DFT results

r²SCAN predicts that the recoil ejection of Ga from the surface of clean (110) surface of GaAs (PKA: Ga with 3 Ga–As bonds to the surface, depth from topmost atom: 0.66 Å, direction: outward normal, cell: 1.35 nm², temperature: 0 K) has a pre-kick mean Ga-As bond length to the surface of 2.42 angstrom, a q(Ga) of the kicked atom (Bader partitioning, before recoil) of 0.64 e and an avg. Bader charge (bonded As neighbors, pre-kick) of -0.64 e.